DFT results

When Hf5InN4 (Pm) is calculated with rVV10, the E_form is -1.23 eV/atom.
We ran DFT (r2SCAN) on Al₅Ni (P4/mmm) and found that its E_form is -0.22 eV/atom.
We ran DFT-PBEsol on Cd₆SeTe₅ (Pmm2) and found that its E_form is -0.41 eV/atom.
We ran vdW-DF3-opt2 on BeS₃Zn₂ (Imm2) and found that its E_form is -1.01 eV/atom.
We ran hybrid DFT (HSE06) on AlAsP₂Sb₂ (P3̄m1) (remark: doubtful: it includes the strain energy of another functional's geometry) and found that its E_form is 0.04 eV/atom.
When AlCuMo (I4mm) is calculated with hybrid DFT (HSE06) (remark: doubtful: it includes the strain energy of another functional's geometry), the E_form is -0.01 eV/atom.
We ran DFT (LDA) on AgP₂PdSr₂ (P6̄m2) (remark: doubtful: it includes the strain energy of another functional's geometry) and found that its E_form is -0.92 eV/atom.
When GeMgO₈P₂ (C2/m) is calculated with DFT (r2SCAN), the E_form is -2.38 eV/atom.
We ran hybrid DFT (HSE06) on MgMoCu2 (P4/mmm) (remark: doubtful: it includes the strain energy of another functional's geometry) and found that its E_form is 0.19 eV/atom.
We ran r²SCAN+D3(BJ) on BLi₂N₂Rb (I4/mmm) (remark: doubtful: it includes the strain energy of another functional's geometry) and found that its E_form is -0.85 eV/atom.
We ran DFT (r2SCAN) on As₄Sn₃ (P4̄3m) and found that its E_form is -0.07 eV/atom.
When Au₂BGaS₄ (I4̄) is calculated with RPA@r²SCAN, the E_form is -0.36 eV/atom.
When F₆MgTi (C2/m) is calculated with mBEEF (remark: doubtful), the E_form is -3.75 eV/atom.
When MnFePt2 (I-4m2) is calculated with TM, the E_form is -0.27 eV/atom.
When Au₂InScSi₂ (P6̄m2) is calculated with PET-OMAD-S (machine-learned potential), the E_form is -0.46 eV/atom.
When GeO₆Zr₂ (Cm) is calculated with SevenNet-l3i5 (machine-learned potential), the E_form is -2.63 eV/atom.